Compound  Symmetry  Case  Method  Remark  γ_surf [J m⁻²]
monoclinic Hf2N7Nb3Zr2  C2/m, monoclinic  (001)-oriented surface, t_film = 14.0 Å  DFT-PBEsol  -  2.28
tetragonal CaSr4Zn  P4/mmm, tetragonal  (110)-oriented surface, t_film = 11.1 Å  WC  doubtful: it includes the strain energy of another functional's geometry  0.48
tetragonal Ag3Pd4  I4/mmm, tetragonal  (101)-oriented surface, t_film = 8.3 Å  DFT-r2SCAN  -  1.47
trigonal Co2N  P-31m, trigonal  (11-20)-oriented surface, t_film = 6.9 Å  DFT-PBEsol  doubtful  2.16